DFT results

Task: estimate the HISS result for Na$_{2}$MgSnSe$_{4}$ (I-4).
Answer: theoretical minimum direct band gap 3.063 eV

Q: What does PET-OMAD-S (machine-learned potential) give for Ag$_{2}$HfS$_{2}$Te (C2/m)?
A: The bulk modulus B is 35 GPa.

Q: What does r2SCAN meta-GGA give for sulfur on the phosphorus site (SP) (site 3 of 3) in B$_{5}$P$_{3}$AsSb (R3m) (1 of 12 replaced)?
A: The substitution energy E$_{sub}$ is 1.74 eV.

Task: estimate the r²SCAN+SOC result for BaSrHfS$_{4}$ (Cmmm) (remark: doubtful).
Answer: direction-averaged hole mass m$_{h}$ (harmonic mean) 0.874 mₑ

Q: What does DFT (PBEsol) give for the neutral platinum vacancy (VPt) in Co$_{2}$Pt$_{3}$Ni (P-3) (relative to the pure elements, supercell of 36 atoms)?
A: The defect formation enthalpy ΔH$_{f}$ is 1.75 eV.

Q: What does r²SCAN+D3(BJ) give for the neutral sulfur vacancy (VS) (site 4 of 4) in Pt$_{2}$S$_{2}$SeTe (P3m1) (relative to the pure elements, supercell of 36 atoms)?
A: The defect formation enthalpy ΔH$_{f}$ is 1.51 eV.

Task: estimate the r2SCAN meta-GGA result for BaPbSn$_{2}$O$_{6}$ (Pmm2).
Answer: unit-cell edge length a 4.118 angstrom, lattice parameter b 8.218 angstrom and c-axis length 4.115 angstrom

Q: What does HSE06 hybrid DFT give for the CsCu$_{2}$Cl$_{2}$I(100) surface (P2$_{1}$/m) (7.1 Å thick layer)?
A: The E$_{vac}$ − E$_{VBM}$ is 5.32 eV.

Task: estimate the HSE06 hybrid DFT result for the (11-20) surface of GaAl3PSb3 (R3m) (6.4 Å film).
Answer: theoretical E$_{g}$ 0.69 eV

Q: What does PET-OMAD-S (machine-learned potential) give for ZrRh$_{5}$In$_{4}$ (P4/mmm)?
A: The E$_{f}$ is -0.54 eV per atom.

Q: What does OFR2 give for a neutral Nb monovacancy (V_Nb) in NbHfO4 (P-42_1m) (24-atom supercell, referenced to the pure elements) (remark: doubtful: it includes the strain energy of another functional's geometry)?
A: The defect formation enthalpy ΔH$_{f}$ is 4.22 eV.

Task: estimate the HSE06 hybrid DFT result for CoPtF$_{6}$ (P-31c).
Answer: E$_{f}$ -1.88 eV per atom

Q: What does SevenNet-l3i5 (machine-learned potential) give for a neutral tungsten-on-hafnium antisite defect (WHf) in HfWN (P3m1) (relative to the pure elements, supercell of 27 atoms)?
A: The defect formation enthalpy ΔH$_{f}$ is 1.05 eV.

Q: What does DFT (PBEsol) give for a neutral cobalt-on-platinum antisite defect (CoPt) in Nb$_{2}$CoPt (P4/mmm) (relative to the pure elements, supercell of 32 atoms)?
A: The defect formation enthalpy ΔH$_{f}$ is 1.33 eV.

Q: What does r2SCAN meta-GGA give for BeRuSi (Fmm2)?
A: The unit-cell edge length a is 4.187 angstrom, the lattice parameter b is 4.188 angstrom, the c-axis length is 7.622 angstrom, the density ρ is 6.867 g/cm3, the mean nearest-neighbour distance is 2.439 angstrom and the mean nearest-neighbour (NN) distance of ruthenium for a coordination number of 10 is 2.468 angstrom.

Q: What does r2SCAN meta-GGA give for CaMgTaN$_{3}$ (P2$_{1}$/m)?
A: The electron effective mass is 0.51 mₑ.

Q: What does HSE06 hybrid DFT give for padmaite (PdBiSe)?
A: The density of states within about 0.4 eV of the Fermi energy is 0.336 states/eV per atom.

Task: estimate the HSE12s result for the neutral tungsten vacancy (VW) in Ta$_{2}$WSi$_{2}$ (P4/mbm) (supercell of 30 atoms).
Answer: density of states within about 0.4 eV of the Fermi energy 0.429 states/eV per atom

Q: What does r2SCAN meta-GGA give for In substituting for Ta in NiTa2O6 (P42/mnm) (1 in 8)?
A: The total magnetization of the cell is 6 Bohr magnetons and the maximum spin magnetic moment on a single atom is 1.668 Bohr magnetons.

Q: What does DFT (PBEsol) give for Nb$_{2}$Co$_{2}$Cu (P4/mbm)?
A: The density of states within about 0.4 eV of the Fermi energy is 0.861 states/eV per atom, the Voigt–Reuss–Hill shear modulus is 67.12 GPa, the VRH-averaged elastic modulus E is 181.9 GPa, the single-crystal elastic constant C11 is 266.4 GPa, the single-crystal elastic constant C12 is 160.4 GPa and the single-crystal elastic constant C13 is 191.6 GPa.

Q: What does rVV10 give for an ultrathin sheet of MnCo$_{2}$Se$_{6}$ (C2/m) (2 layers thick)?
A: The density of states within about 0.2 eV of the Fermi energy is 0.490 states/eV per atom, the spin polarization P close to the Fermi level is 8.80 % and the maximum spin magnetic moment on a single atom is 2.790 Bohr magnetons.

Task: estimate the r2SCAN meta-GGA result for the neutral silicon vacancy (VSi) in CaZnSi (P6$_{3}$/mmc) (relative to the pure elements, supercell of 24 atoms).
Answer: defect formation enthalpy ΔH$_{f}$ 2.25 eV

Task: estimate the DFT (PBEsol) result for Sr$_{3}$CaSc$_{2}$Ag$_{8}$Ge$_{6}$ (Fmm2).
Answer: E$_{f}$ -0.37 eV per atom

Task: estimate the DFT-LDA result for the (100) surface of Ga2Al3P5 (C2) (17.3 Å film) (remark: doubtful: it includes the strain energy of another functional's geometry).
Answer: surface energy 1.64 J m⁻²

Task: estimate the HSE06 hybrid DFT result for a sheet of CrGaSe3 (Cmc21) (1 layer) (remark: doubtful: the run may have ended in a false, metastable or unconverged electronic or spin state).
Answer: theoretical E$_{g}$ 1.27 eV

Q: What does PBEsol+SOC give for the (11-20) surface of NdTlS2 (R-3m) (4.1 Å film)?
A: The electron affinity is 4.25 eV.

Q: What does DFT-LDA give for iron on the iridium site (FeIr) (site 1 of 2) in SrIr$_{2}$P$_{2}$ (P3$_{2}$) (1 of 18 replaced) (remark: doubtful)?
A: The theoretical maximum gap around the Fermi energy is 0.229 eV.

Task: estimate the r2SCAN meta-GGA result for the neutral indium vacancy (VIn) in FrTl$_{2}$In (P2$_{1}$/m) (supercell of 32 atoms).
Answer: density of states within about 0.4 eV of the Fermi energy 0.467 states/eV per atom

Task: estimate the r2SCAN meta-GGA result for V$_{2}$PdNi (Cmmm).
Answer: bulk modulus B 220 GPa

Q: What does r2SCAN meta-GGA give for a (11-20) surface slab of TiAuAl (slab thickness of about 9 Å)?
A: The work function Φ is 4.66 eV.

Task: estimate the r2SCAN meta-GGA result for palladium on the iridium site (PdIr) (next to 4 Ir, 6 Ta and 2 W) in Ta$_{3}$WIr$_{4}$ (Pmmm) (1 of 16 replaced).
Answer: density of states within about 0.4 eV of the Fermi energy 0.588 states/eV per atom

Q: What does r²SCAN+SOC give for TaPt$_{9}$Cu$_{2}$ (P4/mmm)?
A: The density of states within about 0.4 eV of the Fermi energy is 0.820 states/eV per atom.